Calculated properties

crystal  space group  case  functional  remark  log₁₀ solubility of O (O/host atomic ratio) at 100 °C  log₁₀ solubility of O (O/host atomic ratio) at 400 °C  log₁₀ solubility of O (O/host atomic ratio) at 800 °C
NiSi2 (nickel disilicide)  Fm-3m, cubic  O_i defect, p(O2) = 1 bar, compound formation neglected  PBEsol on rescaled r2SCAN geometries  not checked against measurements; beyond the dilute limit, so only a formal value  8.9  3.1  0.5
MoN (molybdenum mononitride)  Pnma, orthorhombic  O_i defect, O_N plus the kicked-out N atom, p_O2 = 1 bar, competing compounds not considered  PBEsol on rescaled r2SCAN geometries  not checked against measurements; the defect's cell may have distorted, which slightly raises its energy; the lowest interstitial has a host atom off its site, which may take a high barrier to reach; in the undisturbed crystal it would dissolve less, bind to vacancies much more strongly and perhaps move faster  -21.5  -13.9  -10.3
TaSi2 (tantalum disilicide)  P6222, hexagonal  O_i defect, in 1 bar H2O + 1 bar H2, provided no compound precipitates  r2SCAN+rVV10 on rescaled r2SCAN geometries  not checked against measurements  -30.9  -18.1  -11.9
RuTi  Pm-3m  interstitial O, under 1 bar of O2, if no compound forms  r2SCAN+rVV10 on rescaled r2SCAN geometries  not checked against measurements; beyond the dilute limit, so only a formal value  17.5  7.8  3.4
V2AlC (vanadium aluminum carbide)  P63/mmc, hexagonal  O_i defect, in 1 bar H2O + 1 bar H2, provided no compound precipitates  RPBE on rescaled r2SCAN geometries  not checked against measurements; beyond the dilute limit, so only a formal value  2.9  0.4  -0.7
Ta2C (tantalum hemicarbide)  P-3m1, trigonal  O_i defect, p(O2) = 1 bar, compound formation neglected  PBEsol on rescaled r2SCAN geometries  not checked against measurements; beyond the dilute limit, so only a formal value  27.4  12.9  6.3